DFT results

Compound & Theory & Result & observed \\
\hline
chalcopyrite CuGaTe₂ & B3LYP & formation energy -0.45 eV per atom & formation enthalpy = -168.2 kJ/mol \\
α-Li₂IrO₃ & LAK & volume 9.3 Å³ per atom & - \\